DFT results

* thermal ALD of Ni2Si on Ni-terminated δ-Ni2Si(100) (axes b < a < c) from Ni(tmeda)Cl2, then SiH4, then H2, doses: 10 Pa for 2 s then 100 Pa for 10 s then 100 Pa for 10 s, with 5 s purges, tmeda: tetramethylethylenediamine: a mean-field microkinetic model on optB88-vdW//rev-vdW-DF2 (worse than guessing on published processes) (remark: this model missed its lab check; growth from the precursor alone may be false; the model has no sink for the precursor's carbon, so any that stays limits growth; some by-products' volatility is assumed; saturation is unsure, as dense layers rebuild the surface; self-limited growth, off the film's composition; the amount may depend on the film's assumed reach) net growth per cycle of nickel at a deposition temperature of 100 °C 22 atoms/nm², net growth per cycle of silicon at a deposition temperature of 100 °C 43 atoms/nm², net growth per cycle of nickel at a deposition temperature of 200 °C 27 atoms/nm², net growth per cycle of silicon at a deposition temperature of 200 °C 54 atoms/nm²
* wurtzite AlN in P63mc, vacancy on N's site, charge +3, no free-carrier scattering, averaged over directions: PBEsol (partly with r²SCAN force constants) + T-matrix and Boltzmann transport (remark: the same calculation in r2SCAN missed its lab check on dopants that give free carriers; the defect's scattering is probably a little low; a lower structure may have been missed; this charge state may not be the stable one) defect concentration at which κ_latt(300 K) is 10% below its defect-free value 4.1e+18 cm^-3, defect concentration at which κ_latt(300 K) is 50% below its defect-free value 5.8e+19 cm^-3
* oxygen vacancy with incorporated hydrogen near the interface of amorphous SiO2 on amorphous InGaZnO4, model 2, 0.5 Å from interface 2 on the amorphous InGaZnO4 side: HSE (remark: one site in one model; the glass itself may hold the carrier; the passivant doesn't stay bonded at the defect; includes a wider rearrangement of the stack; this method missed its lab check) +3/+1 CTL referenced to the VBM of amorphous InGaZnO4 2.58 eV
* freestanding Hf0.5Zr0.5O2 membrane with (011) faces and 8 cation layers, derived from the polar oIII polymorph (Pca2_1), polar axis c, Hf and Zr in alternate planes, at -1.5% biaxial strain, with 1 × (OH⁻ added on the positive face and H⁺ added on the negative face) per 36 Å² cell: r²SCAN+rVV10 (remark: not checked against measurements) effective coordination number (ECoN) of cation layer 1 from the positive polar face 5.6, effective coordination number (ECoN) of cation layer 2 from the positive polar face 6.5, effective coordination number (ECoN) of cation layer 3 from the positive polar face 6.8, effective coordination number (ECoN) of cation layer 4 from the positive polar face 6.7, effective coordination number (ECoN) of cation layer 5 from the positive polar face 6.7, effective coordination number (ECoN) of cation layer 6 from the positive polar face 6.7
* antipolar orthorhombic (Pbca) ZrO2 with uncompensated vacancies on 6.25% of the O sites, stress-free, Zr32O60 cell: r²SCAN+rVV10 ECN of Zr 6.3, average bond distance of Zr to its bonded neighbors 2.142 Å, ECN of O 3.4, average bond distance of O to its bonded neighbors 2.141 Å
* reaction [Mg(H2O)6]²⁺ + C2H6O7P2²⁻ ⇌ [Mg(C2H6O7P2)(H2O)4] + 2 H2O in aqueous solution, ligand, in any protonation state: 1-hydroxyethane-1,1-diphosphonate: ωB97M-V/SMD//B3LYP-D4 with 12 explicit outer waters (remark: this method missed its lab check; the method's mean absolute error on like measurements is 1.8 log units) log10 of the complex formation constant at 25 °C 6.4, standard Gibbs free energy of reaction at 25 °C -36.8 kJ mol⁻¹
* Mo (110), bare, reaction [O]* + MoO2Cl2 → Cl* + [O]MoO2Cl* at a full inhibitor layer of acetic acid (bound by AcOH → C2H3O* + O* + ½ H2; 3.9 per nm²), 1.54 nm² surface unit cell: optB88-vdW//r²SCAN+rVV10 (remark: not checked against measurements) final-state energy with products adsorbed, relative to reactants at infinite separation -1.45 eV, reaction energy to the fully separated products, referenced to the separated reactants 3.64 eV
* Ca/Ta co-doped rocksalt AlN with 16.7% Ca and 8.33% Ta on the cation sites, relaxed lattice parameters and positions (zero stress), one Al36Ca8Ta4N48 SQS, no configurational averaging: HSE06 on r²SCAN+rVV10 geometries (remark: this method missed its lab check) computed E_g (counting any defect levels) 2.48 eV
* monoclinic zirconium(IV) oxide, tellurium dopant on an oxygen site, O site type: 3 × Zr at mean 2.09 Å, spin polarization 0 μB at q = +2 and 1 μB at q = +1, metastable minimum used for q = +1: DD-r²SCAN (remark: it has rearranged away from the named sites; one charge is never the lowest (negative U); the host also self-traps holes; such values missed their lab check) vertical photoluminescence energy for hole capture at charge +1 2.03 eV, E_opt (vertical), hole photoionization to the valence band from charge +2 5.27 eV
* low-cristobalite SiO2(101) (NH2 coverage: 4.9 nm⁻²), band of the N-H stretch of NH2 bonded to Hf and Si (the higher in wavenumber of 2 such; one mode per cell) at the reacting site after the step N-H* + HfCl4 → N-HfCl3* + HCl, 1.6 nm² supercell: r²SCAN+rVV10 (remark: one of several forms of this termination; the product may have lower forms) bond length averaged over the stretching bonds 1.016 Å, longitudinal interatomic force constant (Cartesian IFC) of the bond 40.5 eV/Å²
* cubic yttrium sesquioxide in Ia-3, oxygen divacancy, charge +1, spin 1/2, about C2 symmetry, nucleus: O with 4 Y at 2.24 to 2.32 Å, 4.5 Å from the atom with the most spin, mean of 2 alike: HSE N_p↑ − N_p↓ in the atom's PAW sphere 0.006 electrons
* the (104)[010] symmetric tilt grain boundary in C11b MoSi2: GGA-PBEsol (remark: not checked against measurements; the cut leaves faces that lie above the crystal's plain ones) ideal work of separation 4.15 J/m2